With r2SCAN, we obtain for a neutral vacancy on the nitrogen sublattice (V_N) in Ti₂Ba₅N₆ in P1̄ (N-rich) an E_form of 3.33 eV.
With r2SCAN, we obtain for a neutral vacancy on the oxygen sublattice (V_O) in wolframite-type magnesium molybdate (O-rich) an E_form of 4.76 eV.
With r2SCAN, we obtain for a neutral vacancy on the hafnium sublattice (V_Hf) in PtHfSi in Pnma (Hf-rich) an E_form of 3.62 eV.
Calculations on a neutral vacancy on the tellurium sublattice (V_Te) in AgTlTe in Pnma (Te-rich) with r²SCAN+rVV10 yield an E_form of 1.92 eV.
With r2SCAN, we obtain for a neutral vacancy on the oxygen sublattice (V_O) in RuAl₂O₆ in P4₂/mnm (O-rich) an E_form of 1.68 eV.
With r2SCAN, we obtain for a neutral vacancy on the oxygen sublattice (V_O) in YAG (YAG) in Ia3̄d (O-rich) an E_form of 6.97 eV.
With r2SCAN, we obtain for a neutral vacancy on the magnesium sublattice (V_Mg) in Pt₇Mg₁₂Ca₂ in P6̄ (Mg-rich) an E_form of 1.84 eV.
With r²SCAN+U, we obtain for a neutral O vacancy in Sr2CoTeO6 in P21/c (O-rich) an E_form of 3.64 eV.
With r2SCAN, we obtain for a neutral vacancy on the iridium sublattice (V_Ir) in Zn₅Ir₃ in Cmmm (Ir-rich) an E_form of 0.44 eV.
Calculations on a neutral vacancy on the indium sublattice (V_In) in InBaP in Pnma (In-rich) with r2SCAN yield an E_form of 0.87 eV.
Calculations on a neutral vacancy on the oxygen sublattice (V_O) in Ruddlesden–Popper Sn₂Ba₃O₇ (O-rich) with r2SCAN yield an E_form of 4.49 eV.
Calculations on a neutral vacancy on the oxygen sublattice (v_O) in VInO₂ in C2/m (O-rich) with r2SCAN yield an E_form of 4.43 eV.